Computed values

We ran r²SCAN on BiScNpO6 (P-31c) and found that its mean electron mass is 2.20 electron masses.
When Sr4CaB3N6 (Im-3m) is calculated with r²SCAN, the field gradient's asymmetry (B) is 0.00, the quadrupole coupling size (B) is 3.42 MHz, the highest NQR line (B) is 1.71 MHz, the field gradient Vzz (N) is -0.89 ×10²¹ V/m², the field gradient's asymmetry (N) is 0.00 and the quadrupole coupling size (N) is 0.441 MHz.
We ran r2SCAN+rVV10 on KAg2IrCl6 (R-3) and found that its electrons per atom (filled shells, Cl 3p) is 5.5 and its band centre from the valence band top (filled shells, Cl 3p) is -3.34 eV.
We ran r²SCAN on Ta6Nb5W (Immm) and found that its mean Bader charge (Ta) is 0.05 e, its mean Bader charge (Nb) is 0.14 e and its mean Bader charge (W) is -1.01 e.
When La3CO2 (P-3m1) is calculated with r²SCAN, the states at the Fermi level per eV per atom of its element (La 5d) is 0.38, the states at the Fermi level per eV per atom of its element (La 4f) is 0.054, the states at the Fermi level per eV per atom of its element (C 2p) is 0.055 and the states at the Fermi level per eV per atom of its element (O 2p) is 0.026.
When NaO2 (Pbca) is calculated with r²SCAN, the mean electron mass is 2.60 electron masses.
When Zr5CuBi3 (P63/mcm) is calculated with r²SCAN, the field gradient Vzz (Bi) is -13.6 ×10²¹ V/m², the field gradient's asymmetry (Bi) is 0.90, the quadrupole coupling size (Bi) is 138 MHz and the highest NQR line (Bi) is 21.5 MHz.
When Hf3InCN (P-3m1) is calculated with r²SCAN, the electrons per atom (filled shells, C 2p) is 3.3, the band centre from the Fermi level (filled shells, C 2p) is -3.50 eV, the electrons per atom (filled shells, N 2p) is 4.1 and the band centre from the Fermi level (filled shells, N 2p) is -5.77 eV.
When BaUI6 (Cc) is calculated with r2SCAN+rVV10, the electron mass (along b) is 5.4 m_e, the electron mass (at 2° from a) is 9.4 m_e and the electron mass (at 2° from the normal to the ab plane) is 32 m_e.
When PdCuZnGa (F-43m) is calculated with r²SCAN, the interband ε2 (0.5 eV) is 8.7, the interband ε2 (0.75 eV) is 2.6, the interband ε2 (1 eV) is 1.3, the interband ε2 (1.25 eV) is 0.90, the interband ε2 (1.5 eV) is 0.69 and the interband ε2 (2 eV) is 0.61.
When Sc3C4 (P4/mnc) is calculated with r²SCAN, the mean Bader charge (Sc) is 1.74 e and the mean Bader charge (C) is -1.30 e.
When CaAg2PdF6 (C2/m) is calculated with r²SCAN, the electron mass (along b) is 6.2 m_e and the electron mass (at 5° from the normal to the ab plane) is 25 m_e.
When Sc2AsSe (P63/mmc) is calculated with r²SCAN, the mean Bader charge (Sc) is 1.63 e, the mean Bader charge (As) is -1.85 e and the mean Bader charge (Se) is -1.42 e.
When Cs2KGaCl6 (Fm-3m) is calculated with HSE06, the calculated least direct gap is 4.95 eV and the calculated band gap with spin-orbit coupling is 4.93 eV.
We ran r²SCAN on La2Y3 (R-3m) and found that its log moment slope with log volume is 1.48 and its hydrostatic bulk modulus is 31.6 GPa.
We ran r²SCAN on Ti4NiIr3 (I4/mmm) (remark: metallic, and in good metals electrons carry most of the heat) and found that its bulk over shear modulus is 3.77, its longitudinal sound speed is 4.96 km/s, its transverse sound speed is 2.20 km/s, its mean sound speed is 2.48 km/s, its Debye temperature is 303 K and its minimum lattice thermal conductivity is 0.87 W/(m K).
When C9H9NO2 (P-1) is calculated with r2SCAN+rVV10, the electron density of states mass is 2.7 m_e, the effective density of conduction states at 300 K is 1.1e+20 per cm³, the distance to the next conduction band is 0.45 eV, the hole mass is 5.8 m_e, the hole density of states mass is 6.5 m_e and the effective density of valence states at 300 K is 4.1e+20 per cm³.
When K2TaF8 (P-1) is calculated with r²SCAN, the energy of formation is -3.08 eV per atom.
When ScHf4Fe5 (P4/mmm) is calculated with r²SCAN, the permittivity at 633 nm (ε1) is 8.4 and the permittivity at 633 nm (ε2) is 24.
When Ag7Au2Al2 (C2/m) is calculated with r²SCAN, the reflectance (450 nm) is 65 %, the reflectance (550 nm) is 64 %, the reflectance (633 nm) is 68 % and the reflectance (650 nm) is 70 %.
We ran r²SCAN on BaIr3Ge2 (P6/mmm) (remark: metallic, and in good metals electrons carry most of the heat) and found that its bulk over shear modulus is 1.90, its longitudinal sound speed is 4.65 km/s, its transverse sound speed is 2.58 km/s, its mean sound speed is 2.88 km/s, its Debye temperature is 324 K and its minimum lattice thermal conductivity is 0.78 W/(m K).
We ran r²SCAN on Sr2AgSn (P4/mmm) and found that its plasma frequency is 3.59 eV, its rms Fermi velocity is 5.91 ×10⁵ m/s, its resistivity times mean free path is 25.0 ×10⁻¹⁶ Ω m², its lowest plasma frequency is 2.58 eV, its highest plasma frequency is 5.04 eV and its resistivity times mean free path along best axis is 15.0 ×10⁻¹⁶ Ω m².
We ran r²SCAN on Sc3Mg3Zn2 (R3m) and found that its nearest neighbours (Sc–Zn) is 2.94 Å, its nearest neighbours (Mg–Mg) is 2.95 Å and its nearest neighbours (Sc–Mg) is 2.96 Å.
We ran r²SCAN on CeNiRu2B2 (Cmmm) and found that its states at the Fermi level per eV per atom of its element (Ce 5d) is 0.43, its states at the Fermi level per eV per atom of its element (Ce 4f) is 1.58, its states at the Fermi level per eV per atom of its element (Ni 3d) is 0.30, its states at the Fermi level per eV per atom of its element (Ru 4d) is 0.25 and its states at the Fermi level per eV per atom of its element (B 2p) is 0.19.